We ran r²SCAN ΔSCF on r²SCAN+rVV10 geometries on a Br atom (bonded to Zn of the surface; accepting an H bond from S) of reacted HBr (split into Br (on Zn) and H (on S)) on bare zinc-blende ZnS(110) (coverage 0.82 × 10¹⁴ cm⁻²) (remark: its lab check passed, but had no case like this; other products may be lower) and found that its binding energy E_b of the bromine 3d5/2 level with respect to the vacuum level of the surface without adsorbates (calibrated to one measured line) is 73.63 eV. When a Br atom (in AlBr2; bonded to Al; accepting an H bond from O; one of 2 alike) of the adsorbed product of the step O-H* + AlBr3 → O-AlBr2* + HBr on hydroxylated α-Al2O3(0001) surface with 15.3 bridging OH groups per nm² (coverage 0.73 × 10¹⁴ cm⁻²) is calculated with r²SCAN ΔSCF on r²SCAN+rVV10 geometries (remark: its lab check passed, but had no case like this; the product may have lower forms), the binding energy E_b of the bromine 3d5/2 level with respect to the vacuum level of the surface without adsorbates (calibrated to one measured line) is 72.55 eV. We ran r²SCAN ΔSCF on r²SCAN+rVV10 geometries on a surface Br atom (bonded to Al of the adsorbate; 2.7 Å above the adsorbate-free surface's top heavy atom) beside reacted AlMe3 (split into C2H6AlBr (with Br from the slab, with no bond to the surface) and CH3 (on Si)) on Si(100)-(2×1):Br with Br–Si–Si–Br dimers (coverage 0.85 × 10¹⁴ cm⁻²) (remark: its lab check passed, but had no case like this; other products may be lower) and found that its binding energy E_b of the bromine 3d5/2 level with respect to the vacuum level of the surface without adsorbates (calibrated to one measured line) is 74.35 eV. We ran RPBE ΔSCF on r²SCAN+rVV10 geometries on a Br atom (bonded to Ti of the surface; one of 2 alike) of reacted SiBr4 (split into Br2Si (on Si and Ti) and 2 × Br (on Ti)) on bare C54-phase TiSi2(001) (coverage 0.64 × 10¹⁴ cm⁻²) (remark: its lab check passed, but had no case like this; the thin slab distorts; the surface is metastable, as it has a lower form; other products may be lower) and found that its E_B(Br 3d5/2) (E_F = 0, calibrated to one experimental line) is 68.40 eV. When a Br atom (in BrH2Si; bonded to Si, and to Cu of the surface) of reacted SiH2Br2 (split into BrH2Si (on Cu) and Br (on Cu)) on clean (111) surface of copper (coverage 1.14 × 10¹⁴ cm⁻²) is calculated with r²SCAN ΔSCF on r²SCAN+rVV10 geometries (remark: its lab check passed, but had no case like this; other products may be lower), the E_B(Br 3d5/2) (E_F = 0, calibrated to one experimental line) is 69.10 eV. When a Br atom (bonded to Ge of the surface; one of 2 alike) of reacted Br2 (split into 2 × Br (on Ge)) on unpassivated germanium (100) in the p(2×2) tilted-dimer structure (coverage 0.78 × 10¹⁴ cm⁻²) is calculated with r²SCAN ΔSCF on r²SCAN+rVV10 geometries (remark: its lab check passed, but had no case like this; other products may be lower), the binding energy E_b of the bromine 3d5/2 level with respect to the vacuum level of the surface without adsorbates (calibrated to one measured line) is 73.38 eV. When a Br atom (in Br3Si; bonded to Si) of reacted SiBr4 (split into Br3Si (on Hf and O) and Br (on Hf)) on HfO2(-111) (monoclinic, clean surface) (coverage 0.76 × 10¹⁴ cm⁻²) is calculated with r²SCAN ΔSCF on r²SCAN+rVV10 geometries (remark: its lab check passed, but had no case like this; other products may be lower), the binding energy E_b of the bromine 3d5/2 level with respect to the vacuum level of the surface without adsorbates (calibrated to one measured line) is 75.92 eV. When a Br atom (in Br2Ti; bonded to Ti, and to W of the surface; one of 2 alike) of reacted TiBr4 (split into Br2Ti (on W) and 2 × Br (on W)) on clean (110) surface of tungsten (coverage 0.88 × 10¹⁴ cm⁻²) is calculated with r²SCAN ΔSCF on r²SCAN+rVV10 geometries (remark: its lab check passed, but had no case like this; other products may be lower), the E_B(Br 3d5/2) (E_F = 0, calibrated to one experimental line) is 69.31 eV.